First-principles data

* CsRbLi2HfSe4 (P2): DFT-PBEsol electron effective mass 0.95 mₑ